Calculated properties

r2SCAN gives Mo3Cu2O12 in R-3c (bands: r2scan) a width W of the frontier d bands of 0.51 eV, a strongest hopping in the frontier d bands of 0.091 eV and a spread of the frontier d orbitals' levels of 0.00 eV.